Relaxed structures from a DFT study of SiH2Cl2 adsorbed on Si-terminated PtSi(011) (axes b < a < c) precovered with 4.4 PF3 per nm²

They can include metastable forms and reference structures, such as a clean host or a free molecule. Learned potentials proposed many of the starting structures, and made any amorphous part.

A slab (Cl2F21H2P7Pt48Si49), relaxed in rev-vdW-DF2 with the first 48 atoms held:
129
Lattice="13.2958 0 0 -5.9615 11.8844 0 0 0 30" pbc="T T F"
Si 6.135 1.099 6
Si 12.101 1.52 6
Si 1.321 4.07 6
Si 7.286 4.491 6
Si -3.494 7.041 6
Si 2.472 7.462 6
Si 4.988 10.012 6
Si -2.342 10.433 6
Pt 3.877 0.831 6.859
Pt 8.06 2.352 6.859
Pt -0.938 3.802 6.859
Pt 3.245 5.323 6.859
Pt 7.544 6.773 6.859
Pt -1.569 8.294 6.859
Pt 2.729 9.744 6.859
Pt 6.912 11.265 6.859
Pt 10.164 0.376 7.21
Pt 1.167 1.826 7.21
Pt 5.35 3.347 7.21
Pt 9.648 4.797 7.21
Pt 0.535 6.318 7.21
Pt 4.834 7.768 7.21
Pt -4.279 9.289 7.21
Pt 0.019 10.739 7.21
Si 7.906 0.108 8.069
Si 10.422 2.658 8.069
Si 3.091 3.079 8.069
Si 5.607 5.629 8.069
Si -1.723 6.051 8.069
Si 0.793 8.601 8.069
Si 6.758 9.022 8.069
Si -4.021 11.572 8.069
Si 4.608 0.151 9.099
Si 7.124 2.701 9.099
Si -0.206 3.122 9.099
Si 2.31 5.672 9.099
Si 8.275 6.093 9.099
Si -2.505 8.643 9.099
Si 3.461 9.065 9.099
Si 5.977 11.615 9.099
Pt 0.567 0.984 9.958
Pt 4.866 2.433 9.958
Pt 9.049 3.955 9.958
Pt 0.051 5.405 9.958
Pt 4.234 6.926 9.958
Pt 8.533 8.376 9.958
Pt -0.58 9.897 9.958
Pt 3.719 11.347 9.958
Pt 2.139 3.462 10.244
Pt 6.965 0.486 10.307
Pt 11.149 1.962 10.264
Pt 6.365 4.919 10.269
Pt -2.682 6.438 10.255
Pt 1.54 7.89 10.274
Pt 5.818 9.405 10.341
Pt -3.305 10.874 10.281
Si -1.952 4.273 11.024
Si 2.889 1.296 11.053
Si 4.135 4.597 11.093
Si 6.546 7.231 11.063
Si -0.681 7.569 11.118
Si 1.755 10.204 11.095
Si 8.908 1.67 11.258
Si 7.747 10.618 11.273
Si 9.242 7.596 12.249
Si -1.567 10.094 12.25
Si 4.453 10.524 12.241
Si -0.401 1.139 12.296
Si 5.607 1.624 12.276
Si 8.074 4.152 12.307
Si 0.725 4.63 12.268
Si 3.224 7.126 12.275
Pt 1.57 2.418 12.885
Pt 10.046 5.409 12.934
Pt 10.542 0.917 13.005
Pt -1.188 3.332 13.037
Pt -3.923 9.887 13.048
Pt 0.484 11.339 13.009
Pt 3.671 0.365 13.096
Pt 5.76 3.882 13.068
Pt 0.924 6.855 13.149
Pt 5.234 8.37 13.066
Pt 3.049 4.826 13.199
Pt 7.276 6.345 13.184
Pt -1.752 7.834 13.249
Pt 2.505 9.285 13.201
Pt 7.957 1.993 13.631
Pt 6.774 10.956 13.758
Si 5.002 6.077 13.966
Si 7.524 8.632 13.96
Si 0.216 9.079 13.963
Si 2.767 11.524 14.118
Si 3.682 2.61 14.181
Si -1.093 5.57 14.169
Si 1.577 0.364 14.281
Si 10.066 3.32 14.273
P 7.33 2.201 15.796
P 6.006 11.263 15.849
P 8.494 8.307 16.048
P 4.275 6.396 16.117
P 2.42 1.756 16.189
P -2.111 4.534 16.203
F 9.442 7.082 16.193
P 0.023 9.463 16.207
F 6.034 1.463 16.296
F 4.786 10.394 16.334
F 11.494 0.774 16.375
F 7.049 3.623 16.398
F 2.748 6.573 16.393
F -3.939 9.43 16.703
F -1.263 10.184 16.71
F -1.121 3.429 16.758
F 8.321 1.672 16.899
F 4.827 7.614 16.926
F 1.12 10.326 16.911
F 3.333 0.767 17.036
F 1.051 1.565 17.027
F 2.751 3.106 17.028
F 6.988 10.899 17.032
F 4.614 5.234 17.099
F 0.015 8.201 17.123
F 9.942 4.278 17.217
F -1.579 5.737 17.158
F 7.495 8.012 17.215
Cl 7.528 5.402 19.334
Cl -3.27 7.652 19.609
H 10.296 4.786 19.946
Si 9.308 5.836 20.271
H 9.039 5.963 21.722

A slab (Cl2F21H2P7Pt48Si49), relaxed in rev-vdW-DF2 with the first 48 atoms held:
129
Lattice="13.2958 0 0 -5.9615 11.8844 0 0 0 30" pbc="T T F"
Si 6.135 1.099 6
Si 12.101 1.52 6
Si 1.321 4.07 6
Si 7.286 4.491 6
Si -3.494 7.041 6
Si 2.472 7.462 6
Si 4.988 10.012 6
Si -2.342 10.433 6
Pt 3.877 0.831 6.859
Pt 8.06 2.352 6.859
Pt -0.938 3.802 6.859
Pt 3.245 5.323 6.859
Pt 7.544 6.773 6.859
Pt -1.569 8.294 6.859
Pt 2.729 9.744 6.859
Pt 6.912 11.265 6.859
Pt 10.164 0.376 7.21
Pt 1.167 1.826 7.21
Pt 5.35 3.347 7.21
Pt 9.648 4.797 7.21
Pt 0.535 6.318 7.21
Pt 4.834 7.768 7.21
Pt -4.279 9.289 7.21
Pt 0.019 10.739 7.21
Si 7.906 0.108 8.069
Si 10.422 2.658 8.069
Si 3.091 3.079 8.069
Si 5.607 5.629 8.069
Si -1.723 6.051 8.069
Si 0.793 8.601 8.069
Si 6.758 9.022 8.069
Si -4.021 11.572 8.069
Si 4.608 0.151 9.099
Si 7.124 2.701 9.099
Si -0.206 3.122 9.099
Si 2.31 5.672 9.099
Si 8.275 6.093 9.099
Si -2.505 8.643 9.099
Si 3.461 9.065 9.099
Si 5.977 11.615 9.099
Pt 0.567 0.984 9.958
Pt 4.866 2.433 9.958
Pt 9.049 3.955 9.958
Pt 0.051 5.405 9.958
Pt 4.234 6.926 9.958
Pt 8.533 8.376 9.958
Pt -0.58 9.897 9.958
Pt 3.719 11.347 9.958
Pt -2.671 6.428 10.247
Pt 6.971 0.479 10.299
Pt 11.153 1.958 10.258
Pt 2.146 3.481 10.279
Pt 6.332 4.925 10.272
Pt 1.553 7.886 10.252
Pt 5.818 9.431 10.32
Pt -3.301 10.875 10.286
Si 2.9 1.307 11.035
Si -1.932 4.26 11.036
Si 6.512 7.245 11.038
Si -0.667 7.561 11.105
Si 1.767 10.193 11.077
Si 8.919 1.658 11.256
Si 4.098 4.624 11.27
Si 7.76 10.607 11.274
Si 9.272 7.587 12.226
Si 4.496 10.525 12.246
Si -0.372 1.153 12.296
Si 5.63 1.59 12.258
Si 8.069 4.105 12.291
Si 0.78 4.592 12.256
Si 3.326 7.092 12.309
Si -1.544 10.051 12.251
Pt 1.635 2.422 12.908
Pt 10.041 5.388 12.902
Pt 3.694 0.315 13.044
Pt 10.56 0.921 12.999
Pt 5.725 3.858 13.033
Pt 0.983 6.837 13.033
Pt 0.516 11.305 12.999
Pt -1.153 3.329 13.058
Pt 7.286 6.292 13.067
Pt 5.295 8.375 13.084
Pt -3.9 9.857 13.085
Pt -1.726 7.793 13.241
Pt 2.558 9.273 13.16
Pt 7.954 1.963 13.627
Pt 3.128 4.928 13.607
Pt 6.808 10.959 13.725
Si 7.543 8.595 13.93
Si 0.267 9.033 13.916
Si 2.806 11.494 14.135
Si 3.753 2.532 14.165
Si 10.06 3.292 14.237
Si -1.138 5.551 14.19
Si 1.609 0.337 14.257
Si 5.235 6.18 14.324
P 2.551 5.489 15.742
P 7.283 2.088 15.785
P 6.12 11.322 15.84
F 2.498 7.013 16.142
P 7.928 7.951 16.144
P -0.1 9.397 16.131
F 6.047 1.217 16.224
P 2.583 1.494 16.187
P 10.983 4.573 16.186
F 11.656 0.862 16.33
F 6.857 3.456 16.421
F 1.174 5.045 16.357
F 8.336 6.476 16.416
F 4.926 10.484 16.424
F -1.436 10.111 16.473
F 1.26 2.146 16.796
F -4.201 8.709 16.843
F 8.289 1.608 16.892
F -1.238 3.662 16.908
F 3.483 5.001 16.91
F 0.916 10.256 16.948
F -2.113 5.936 17.039
F -0.195 8.129 17.027
F 7.175 11.008 16.975
F 2.708 0.144 17.063
F 9.732 4.158 17.134
F 3.556 2.27 17.239
F 6.783 8.123 17.191
H 5.136 0.238 18.809
Cl -2.245 9.765 19.69
Si -1.739 11.753 19.914
H 2.981 0.67 19.965
Cl 5.235 0.113 21.686

A slab (Cl2F21H2P7Pt48Si49), relaxed in rev-vdW-DF2 with the first 48 atoms held:
129
Lattice="13.2958 0 0 -5.9615 11.8844 0 0 0 30" pbc="T T F"
Si 6.135 1.099 6
Si 12.101 1.52 6
Si 1.321 4.07 6
Si 7.286 4.491 6
Si -3.494 7.041 6
Si 2.472 7.462 6
Si 4.988 10.012 6
Si -2.342 10.433 6
Pt 3.877 0.831 6.859
Pt 8.06 2.352 6.859
Pt -0.938 3.802 6.859
Pt 3.245 5.323 6.859
Pt 7.544 6.773 6.859
Pt -1.569 8.294 6.859
Pt 2.729 9.744 6.859
Pt 6.912 11.265 6.859
Pt 10.164 0.376 7.21
Pt 1.167 1.826 7.21
Pt 5.35 3.347 7.21
Pt 9.648 4.797 7.21
Pt 0.535 6.318 7.21
Pt 4.834 7.768 7.21
Pt -4.279 9.289 7.21
Pt 0.019 10.739 7.21
Si 7.906 0.108 8.069
Si 10.422 2.658 8.069
Si 3.091 3.079 8.069
Si 5.607 5.629 8.069
Si -1.723 6.051 8.069
Si 0.793 8.601 8.069
Si 6.758 9.022 8.069
Si -4.021 11.572 8.069
Si 4.608 0.151 9.099
Si 7.124 2.701 9.099
Si -0.206 3.122 9.099
Si 2.31 5.672 9.099
Si 8.275 6.093 9.099
Si -2.505 8.643 9.099
Si 3.461 9.065 9.099
Si 5.977 11.615 9.099
Pt 0.567 0.984 9.958
Pt 4.866 2.433 9.958
Pt 9.049 3.955 9.958
Pt 0.051 5.405 9.958
Pt 4.234 6.926 9.958
Pt 8.533 8.376 9.958
Pt -0.58 9.897 9.958
Pt 3.719 11.347 9.958
Pt 2.139 3.461 10.243
Pt 6.964 0.487 10.306
Pt 11.149 1.962 10.264
Pt 6.365 4.919 10.269
Pt -2.682 6.438 10.256
Pt 1.54 7.89 10.275
Pt 5.818 9.406 10.343
Pt -3.305 10.874 10.281
Si -1.952 4.273 11.024
Si 2.891 1.295 11.055
Si 4.136 4.597 11.092
Si 6.545 7.232 11.062
Si -0.681 7.569 11.117
Si 1.754 10.205 11.094
Si 8.908 1.669 11.257
Si 7.747 10.618 11.274
Si 9.241 7.594 12.247
Si 4.453 10.524 12.241
Si -0.402 1.138 12.297
Si 5.605 1.625 12.278
Si 8.073 4.152 12.307
Si 0.722 4.631 12.267
Si 3.223 7.128 12.274
Si -1.565 10.096 12.252
Pt 1.568 2.418 12.88
Pt 10.046 5.408 12.934
Pt 10.542 0.917 13.007
Pt -1.189 3.332 13.037
Pt -3.922 9.885 13.046
Pt 0.485 11.342 13.01
Pt 3.671 0.368 13.102
Pt 5.758 3.884 13.067
Pt 5.233 8.37 13.067
Pt 3.046 4.827 13.195
Pt 7.274 6.345 13.183
Pt 0.922 6.854 13.153
Pt -1.754 7.834 13.247
Pt 2.503 9.287 13.2
Pt 7.957 1.993 13.627
Pt 6.776 10.955 13.764
Si 4.999 6.078 13.965
Si 7.525 8.63 13.96
Si 0.216 9.076 13.959
Si 2.768 11.524 14.124
Si 3.679 2.614 14.185
Si -1.094 5.57 14.171
Si 1.576 0.366 14.281
Si 10.066 3.319 14.272
P 7.333 2.205 15.792
P 6.001 11.24 15.856
P 8.497 8.289 16.048
P 4.258 6.379 16.113
P 2.358 1.805 16.175
P -2.107 4.525 16.206
F 9.429 7.051 16.189
P -0.062 9.544 16.174
F 6.037 1.469 16.294
F 4.785 10.358 16.325
F 11.478 0.741 16.394
F 7.052 3.629 16.392
F 2.736 6.595 16.38
F -1.307 10.384 16.585
F -1.12 3.41 16.749
F -3.92 9.397 16.711
F 8.324 1.678 16.896
F 2.493 3.244 16.906
F 1.068 10.337 16.909
F 1.017 1.494 17.029
F 4.839 7.563 16.951
F 6.98 10.865 17.037
F 3.349 0.97 17.098
F 4.556 5.187 17.072
F -0.219 8.32 17.129
F 9.948 4.27 17.221
F -1.564 5.72 17.166
F 7.493 8.002 17.212
Cl 7.448 5.371 19.304
Cl -3.341 7.605 19.627
H 10.199 4.738 19.971
Si 9.212 5.796 20.276
H 8.914 5.925 21.721

A slab (Cl2F21H2P7Pt48Si49), relaxed in rev-vdW-DF2 with the first 48 atoms held:
129
Lattice="13.2958 0 0 -5.9615 11.8844 0 0 0 30" pbc="T T F"
Si 6.135 1.099 6
Si 12.101 1.52 6
Si 1.321 4.07 6
Si 7.286 4.491 6
Si -3.494 7.041 6
Si 2.472 7.462 6
Si 4.988 10.012 6
Si -2.342 10.433 6
Pt 3.877 0.831 6.859
Pt 8.06 2.352 6.859
Pt -0.938 3.802 6.859
Pt 3.245 5.323 6.859
Pt 7.544 6.773 6.859
Pt -1.569 8.294 6.859
Pt 2.729 9.744 6.859
Pt 6.912 11.265 6.859
Pt 10.164 0.376 7.21
Pt 1.167 1.826 7.21
Pt 5.35 3.347 7.21
Pt 9.648 4.797 7.21
Pt 0.535 6.318 7.21
Pt 4.834 7.768 7.21
Pt -4.279 9.289 7.21
Pt 0.019 10.739 7.21
Si 7.906 0.108 8.069
Si 10.422 2.658 8.069
Si 3.091 3.079 8.069
Si 5.607 5.629 8.069
Si -1.723 6.051 8.069
Si 0.793 8.601 8.069
Si 6.758 9.022 8.069
Si -4.021 11.572 8.069
Si 4.608 0.151 9.099
Si 7.124 2.701 9.099
Si -0.206 3.122 9.099
Si 2.31 5.672 9.099
Si 8.275 6.093 9.099
Si -2.505 8.643 9.099
Si 3.461 9.065 9.099
Si 5.977 11.615 9.099
Pt 0.567 0.984 9.958
Pt 4.866 2.433 9.958
Pt 9.049 3.955 9.958
Pt 0.051 5.405 9.958
Pt 4.234 6.926 9.958
Pt 8.533 8.376 9.958
Pt -0.58 9.897 9.958
Pt 3.719 11.347 9.958
Pt 5.811 9.399 10.247
Pt 6.965 0.517 10.32
Pt 11.142 1.962 10.287
Pt 2.157 3.449 10.298
Pt 6.339 4.929 10.258
Pt -2.668 6.453 10.279
Pt 1.518 7.896 10.271
Pt -3.262 10.857 10.252
Si -1.916 4.279 11.035
Si 6.55 7.231 11.037
Si 1.697 10.217 11.038
Si 2.914 1.279 11.078
Si 7.815 10.532 11.108
Si 8.907 1.694 11.274
Si 4.105 4.629 11.252
Si -0.716 7.595 11.269
Si -0.399 1.138 12.249
Si 5.643 1.611 12.245
Si 4.459 10.558 12.226
Si 8.112 4.125 12.297
Si 0.816 4.56 12.257
Si 3.256 7.076 12.291
Si 9.262 7.565 12.257
Si -1.49 10.064 12.309
Pt 10.118 5.394 12.91
Pt 5.227 8.36 12.902
Pt 1.662 2.389 12.998
Pt -1.121 3.286 13.043
Pt 5.749 3.891 12.997
Pt 0.911 6.83 13.032
Pt -3.834 9.81 13.036
Pt 10.542 0.944 13.086
Pt 7.329 6.301 13.059
Pt 2.471 9.263 13.067
Pt 0.48 11.346 13.084
Pt 3.702 0.36 13.162
Pt 6.754 10.766 13.245
Pt 3.14 4.931 13.617
Pt -1.686 7.899 13.606
Pt 7.957 2.048 13.726
Si 1.409 0.124 13.924
Si 2.727 11.567 13.927
Si 3.956 2.581 14.133
Si -1.056 5.503 14.162
Si 5.245 6.263 14.237
Si 7.343 8.524 14.19
Si 10.094 3.312 14.264
Si 0.423 9.151 14.326
P -2.262 8.464 15.738
P 7.271 2.416 15.84
P 2.474 5.049 15.777
F -2.302 9.989 16.139
P 3.106 10.921 16.139
P 1.101 0.466 16.159
F 1.248 4.167 16.219
P -2.208 4.466 16.195
P 6.166 7.549 16.186
F 6.846 3.842 16.327
F 6.076 1.581 16.428
F 2.04 6.417 16.402
F -3.641 8.029 16.355
F 3.501 9.445 16.421
F -0.226 1.154 16.589
F 9.763 5.1 16.821
F 4.279 11.671 16.838
F 2.144 1.319 16.948
F 3.493 4.581 16.877
F 7.24 6.642 16.913
F -1.335 7.971 16.908
F 8.326 2.105 16.976
F 6.367 8.916 17.038
F -4.908 11.065 17.039
F 11.252 3.121 17.057
F 4.915 7.139 17.135
F -1.236 5.265 17.228
F 1.962 11.114 17.183
Cl 1.328 8.371 19.047
Cl 1.386 5.056 19.649
H -0.985 6.722 19.598
Si 0.417 6.825 20.056
H 0.543 7.092 21.508

A slab (Cl2F21H2P7Pt48Si49), relaxed in rev-vdW-DF2 with the first 48 atoms held:
129
Lattice="13.2958 0 0 -5.9615 11.8844 0 0 0 30" pbc="T T F"
Si 6.135 1.099 6
Si 12.101 1.52 6
Si 1.321 4.07 6
Si 7.286 4.491 6
Si -3.494 7.041 6
Si 2.472 7.462 6
Si 4.988 10.012 6
Si -2.342 10.433 6
Pt 3.877 0.831 6.859
Pt 8.06 2.352 6.859
Pt -0.938 3.802 6.859
Pt 3.245 5.323 6.859
Pt 7.544 6.773 6.859
Pt -1.569 8.294 6.859
Pt 2.729 9.744 6.859
Pt 6.912 11.265 6.859
Pt 10.164 0.376 7.21
Pt 1.167 1.826 7.21
Pt 5.35 3.347 7.21
Pt 9.648 4.797 7.21
Pt 0.535 6.318 7.21
Pt 4.834 7.768 7.21
Pt -4.279 9.289 7.21
Pt 0.019 10.739 7.21
Si 7.906 0.108 8.069
Si 10.422 2.658 8.069
Si 3.091 3.079 8.069
Si 5.607 5.629 8.069
Si -1.723 6.051 8.069
Si 0.793 8.601 8.069
Si 6.758 9.022 8.069
Si -4.021 11.572 8.069
Si 4.608 0.151 9.099
Si 7.124 2.701 9.099
Si -0.206 3.122 9.099
Si 2.31 5.672 9.099
Si 8.275 6.093 9.099
Si -2.505 8.643 9.099
Si 3.461 9.065 9.099
Si 5.977 11.615 9.099
Pt 0.567 0.984 9.958
Pt 4.866 2.433 9.958
Pt 9.049 3.955 9.958
Pt 0.051 5.405 9.958
Pt 4.234 6.926 9.958
Pt 8.533 8.376 9.958
Pt -0.58 9.897 9.958
Pt 3.719 11.347 9.958
Pt -2.671 6.428 10.247
Pt 6.971 0.479 10.299
Pt 11.153 1.958 10.258
Pt 2.146 3.482 10.278
Pt 6.332 4.925 10.271
Pt 1.553 7.886 10.252
Pt 5.818 9.431 10.32
Pt -3.301 10.875 10.287
Si 2.9 1.307 11.035
Si -1.932 4.26 11.036
Si 6.512 7.245 11.038
Si -0.667 7.561 11.104
Si 1.767 10.193 11.078
Si 8.919 1.658 11.256
Si 4.098 4.624 11.27
Si 7.76 10.607 11.274
Si 9.272 7.587 12.226
Si 4.496 10.525 12.246
Si -0.372 1.153 12.296
Si 5.63 1.59 12.258
Si 8.069 4.105 12.291
Si 0.78 4.592 12.256
Si 3.326 7.092 12.309
Si -1.544 10.051 12.251
Pt 1.635 2.422 12.908
Pt 10.042 5.388 12.902
Pt 3.694 0.316 13.045
Pt 10.56 0.921 12.999
Pt 5.725 3.858 13.033
Pt 0.983 6.837 13.033
Pt 0.516 11.305 13
Pt -1.153 3.329 13.058
Pt 7.286 6.292 13.067
Pt 5.296 8.375 13.084
Pt -3.9 9.856 13.085
Pt -1.726 7.793 13.24
Pt 2.557 9.273 13.16
Pt 7.954 1.963 13.627
Pt 3.129 4.928 13.608
Pt 6.808 10.959 13.726
Si 7.543 8.595 13.931
Si 0.267 9.033 13.915
Si 2.806 11.494 14.136
Si 3.752 2.532 14.165
Si 10.06 3.292 14.237
Si -1.138 5.551 14.19
Si 1.609 0.337 14.258
Si 5.235 6.181 14.323
P 2.554 5.49 15.743
P 7.281 2.091 15.784
P 6.121 11.323 15.84
F 2.493 7.016 16.139
P 7.922 7.95 16.146
P -0.105 9.393 16.131
F 6.04 1.225 16.221
P 2.581 1.498 16.187
P 10.982 4.574 16.185
F 11.656 0.863 16.329
F 6.86 3.46 16.42
F 1.18 5.04 16.36
F 8.326 6.474 16.419
F 4.928 10.485 16.425
F -1.449 10.092 16.472
F 1.251 2.135 16.799
F -4.207 8.705 16.847
F 8.284 1.606 16.892
F -1.238 3.667 16.91
F 3.49 5.011 16.91
F 0.901 10.262 16.949
F -2.12 5.939 17.036
F -0.188 8.123 17.027
F 7.177 11.011 16.975
F 2.724 0.15 17.062
F 9.731 4.156 17.132
F 3.543 2.288 17.238
F 6.776 8.125 17.191
H 5.175 0.281 18.785
Cl -2.178 9.809 19.71
Si -1.677 11.801 19.909
H 3.039 0.712 19.977
Cl 5.329 0.18 21.66

A slab (Cl2F21H2P7Pt48Si49), relaxed in rev-vdW-DF2 with the first 48 atoms held:
129
Lattice="13.2958 0 0 -5.9615 11.8844 0 0 0 30" pbc="T T F"
Si 6.135 1.098 6
Si 12.1 1.52 6
Si 1.321 4.07 6
Si 7.286 4.491 6
Si -3.494 7.041 6
Si 2.472 7.462 6
Si 4.988 10.012 6
Si -2.342 10.433 6
Pt 3.877 0.831 6.859
Pt 8.06 2.352 6.859
Pt -0.938 3.802 6.859
Pt 3.245 5.323 6.859
Pt 7.544 6.773 6.859
Pt -1.569 8.294 6.859
Pt 2.729 9.744 6.859
Pt 6.912 11.265 6.859
Pt 10.164 0.376 7.21
Pt 1.167 1.826 7.21
Pt 5.35 3.347 7.21
Pt 9.648 4.797 7.21
Pt 0.535 6.318 7.21
Pt 4.834 7.768 7.21
Pt -4.279 9.289 7.21
Pt 0.02 10.739 7.21
Si 7.906 0.108 8.069
Si 10.422 2.658 8.069
Si 3.091 3.08 8.069
Si 5.607 5.629 8.069
Si -1.723 6.051 8.069
Si 0.793 8.6 8.069
Si 6.758 9.022 8.069
Si -4.021 11.572 8.069
Si 4.608 0.151 9.099
Si 7.124 2.701 9.099
Si -0.206 3.122 9.099
Si 2.31 5.672 9.099
Si 8.275 6.093 9.099
Si -2.505 8.643 9.099
Si 3.461 9.064 9.099
Si 5.977 11.614 9.099
Pt 0.567 0.984 9.958
Pt 4.866 2.434 9.958
Pt 9.049 3.955 9.958
Pt 0.051 5.405 9.958
Pt 4.234 6.926 9.958
Pt 8.533 8.376 9.958
Pt -0.58 9.897 9.958
Pt 3.718 11.347 9.958
Pt -2.671 6.428 10.248
Pt 6.971 0.479 10.301
Pt 11.153 1.958 10.258
Pt 2.146 3.482 10.279
Pt 6.332 4.925 10.27
Pt 1.553 7.886 10.253
Pt 5.817 9.432 10.32
Pt -3.301 10.876 10.287
Si 2.899 1.308 11.035
Si -1.931 4.26 11.036
Si 6.512 7.246 11.034
Si -0.667 7.562 11.105
Si 1.766 10.194 11.079
Si 8.919 1.657 11.258
Si 4.099 4.623 11.271
Si 7.76 10.608 11.273
Si 9.274 7.586 12.226
Si -1.545 10.052 12.25
Si 4.493 10.525 12.245
Si -0.37 1.153 12.297
Si 5.631 1.589 12.258
Si 8.074 4.102 12.292
Si 0.784 4.592 12.256
Si 3.324 7.091 12.31
Pt 1.637 2.421 12.91
Pt 10.045 5.388 12.904
Pt 3.693 0.315 13.044
Pt 10.561 0.92 13
Pt 5.73 3.857 13.031
Pt 0.982 6.836 13.037
Pt 0.516 11.305 13.002
Pt -1.15 3.328 13.057
Pt 7.288 6.291 13.06
Pt 5.295 8.374 13.08
Pt -3.9 9.857 13.083
Pt -1.726 7.795 13.242
Pt 2.555 9.273 13.161
Pt 7.957 1.964 13.633
Pt 3.134 4.923 13.609
Pt 6.808 10.959 13.722
Si 7.541 8.595 13.924
Si 0.263 9.037 13.921
Si 2.806 11.494 14.137
Si 3.757 2.527 14.17
Si 10.064 3.292 14.238
Si -1.128 5.553 14.184
Si 1.611 0.337 14.262
Si 5.239 6.181 14.317
P 2.578 5.485 15.748
P 7.289 2.094 15.792
P 6.126 11.313 15.84
F 2.507 7.011 16.139
P 7.928 7.932 16.126
F 6.056 1.225 16.242
P 2.592 1.489 16.203
P 10.996 4.576 16.175
P -0.056 9.35 16.157
F 11.66 0.85 16.338
F 6.869 3.466 16.423
F 1.214 5.022 16.38
F 8.339 6.455 16.372
F 4.934 10.472 16.425
F -1.394 10.018 16.579
F 1.242 2.062 16.838
F -4.199 8.685 16.823
F 8.302 1.619 16.896
F -1.216 3.683 16.908
F 3.53 5.024 16.91
F 2.811 0.138 17.04
F -2.111 5.953 17.022
F -0.087 8.054 17.018
F 0.97 10.211 16.96
F 7.185 10.994 16.971
F 9.757 4.158 17.14
F 3.526 2.317 17.241
F 6.787 8.094 17.177
Cl -2.294 8.722 19.659
H -1.85 5.859 19.794
Cl 8.592 6.378 19.791
Si -2.786 6.851 20.368
H -2.754 6.901 21.848

A slab (F21P7Pt48Si48), relaxed in rev-vdW-DF2 with the first 48 atoms held:
124
Lattice="13.2958 0 0 -5.9615 11.8844 0 0 0 30" pbc="T T F"
Si 6.135 1.099 6
Si 12.101 1.52 6
Si 1.321 4.07 6
Si 7.286 4.491 6
Si -3.494 7.041 6
Si 2.472 7.462 6
Si 4.988 10.012 6
Si -2.342 10.433 6
Pt 3.877 0.831 6.859
Pt 8.06 2.352 6.859
Pt -0.938 3.802 6.859
Pt 3.245 5.323 6.859
Pt 7.544 6.773 6.859
Pt -1.569 8.294 6.859
Pt 2.729 9.744 6.859
Pt 6.912 11.265 6.859
Pt 10.164 0.376 7.21
Pt 1.167 1.826 7.21
Pt 5.35 3.347 7.21
Pt 9.648 4.797 7.21
Pt 0.535 6.318 7.21
Pt 4.834 7.768 7.21
Pt -4.279 9.289 7.21
Pt 0.019 10.739 7.21
Si 7.906 0.108 8.069
Si 10.422 2.658 8.069
Si 3.091 3.079 8.069
Si 5.607 5.629 8.069
Si -1.723 6.051 8.069
Si 0.793 8.601 8.069
Si 6.758 9.022 8.069
Si -4.021 11.572 8.069
Si 4.608 0.151 9.099
Si 7.124 2.701 9.099
Si -0.206 3.122 9.099
Si 2.31 5.672 9.099
Si 8.275 6.093 9.099
Si -2.505 8.643 9.099
Si 3.461 9.065 9.099
Si 5.977 11.615 9.099
Pt 0.567 0.984 9.958
Pt 4.866 2.433 9.958
Pt 9.049 3.955 9.958
Pt 0.051 5.405 9.958
Pt 4.234 6.926 9.958
Pt 8.533 8.376 9.958
Pt -0.58 9.897 9.958
Pt 3.719 11.347 9.958
Pt 5.811 9.399 10.247
Pt 6.964 0.518 10.32
Pt 11.142 1.962 10.287
Pt 2.157 3.45 10.3
Pt 6.339 4.929 10.258
Pt -2.668 6.453 10.279
Pt 1.518 7.896 10.271
Pt -3.262 10.857 10.253
Si -1.916 4.279 11.034
Si 6.55 7.231 11.036
Si 1.697 10.217 11.036
Si 2.914 1.28 11.078
Si 7.815 10.532 11.106
Si 8.908 1.693 11.274
Si 4.105 4.629 11.256
Si -0.716 7.595 11.269
Si -0.4 1.138 12.25
Si 5.641 1.611 12.245
Si 4.458 10.558 12.226
Si 8.111 4.124 12.296
Si 0.815 4.559 12.257
Si 3.257 7.074 12.291
Si 9.264 7.564 12.257
Si -1.491 10.063 12.309
Pt 10.117 5.392 12.91
Pt 5.229 8.359 12.902
Pt 1.661 2.391 13.001
Pt -1.123 3.285 13.042
Pt 5.746 3.892 12.998
Pt 0.912 6.828 13.031
Pt -3.834 9.809 13.036
Pt 10.542 0.942 13.089
Pt 7.33 6.299 13.058
Pt 2.472 9.261 13.063
Pt 0.48 11.346 13.081
Pt 3.701 0.359 13.161
Pt 6.754 10.765 13.243
Pt 3.14 4.934 13.628
Pt -1.683 7.897 13.606
Pt 7.955 2.045 13.722
Si 1.408 0.123 13.923
Si 2.725 11.563 13.929
Si 3.952 2.581 14.132
Si -1.058 5.5 14.165
Si 5.247 6.263 14.238
Si 7.348 8.523 14.187
Si 10.092 3.309 14.263
Si 0.423 9.152 14.321
P -2.247 8.458 15.743
P 7.27 2.411 15.837
P 2.472 5.057 15.788
F -2.297 9.983 16.14
P 3.083 10.903 16.144
P 1.1 0.454 16.158
F 1.245 4.177 16.233
P -2.214 4.458 16.202
P 6.173 7.548 16.182
F 6.854 3.837 16.328
F 6.07 1.581 16.421
F 2.04 6.423 16.423
F -3.622 8.015 16.363
F 3.485 9.427 16.42
F -0.228 1.138 16.592
F 9.751 5.084 16.824
F 4.254 11.654 16.848
F 2.141 1.308 16.948
F 3.487 4.585 16.891
F 7.25 6.645 16.909
F -1.311 7.973 16.908
F 8.323 2.088 16.972
F 6.366 8.917 17.032
F -4.905 11.05 17.033
F 11.245 3.107 17.054
F 4.924 7.133 17.134
F -1.249 5.254 17.236
F 1.939 11.084 17.192
